Q: What does r2SCAN give for tetragonal Ca2NiRhSi2 in #115?
A: The reflectance at a wavelength of 450 nm is 37 %, the reflectance at a wavelength of 550 nm is 50 %, the reflectance at a wavelength of 633 nm is 52 % and the reflectance at a wavelength of 650 nm is 51 %.